crystal; system; method; remark; result
SiCl2* ⟶ SiCl* + Cl* dissociation on the mixed Ru/Si-terminated (110) facet of RuSi (CsCl type); -; harmonic transition-state theory on rev-vdW-DF2; this method missed its lab check on barriers; "decadic logarithm of the forward rate coefficient in s⁻¹ at 200 °C 6.7; decadic logarithm of the forward rate coefficient in s⁻¹ at 300 °C 7.8; decadic logarithm of the forward rate coefficient in s⁻¹ at 400 °C 8.5; log10(k_rev/s⁻¹) at 300 °C, per site at unit coverages 11.0; log10 of the reactive uptake coefficient per gas-surface collision at T = 300 °C 0.0"
clean NiSi(010) (Pnma setting, b the shortest axis); "C atom (in CH3S; bonded to 3 H and S) of reacted MeSH (split into CH3S (on Si) and H (on Si)), surface coverage 0.89 nm⁻²"; RPBE ΔSCF on r2SCAN+rVV10 geometries; "not checked against measurements; the thin slab distorts; the surface is metastable, as it has a lower form; other products may be lower"; core-level C 1s binding-energy shift (relative to C bonded to 3 H and S in gaseous MeSH, after adding the adsorbate-free surface's work function) -2.12 eV